Q: What does r2SCAN+rVV10 give for Li/Hf co-substituted wurtzite AlN with cation-site fractions of 12.5% Li and 25% Hf (stress-free, one quasi-random Al30Hf12Li6N48 cell) (remark: this method missed its lab check)?
A: The electromechanical coupling factor kt² is 31.6 %.